Calculated properties

We ran DFT-r2SCAN on a (101̄2)-oriented surface of ordered ScMg₀.₅Zn₁.₅ (space group No. 164) (top layer Sc₂MgZn₃, then Sc₂MgZn₃) and found that its work function is 3.89 eV.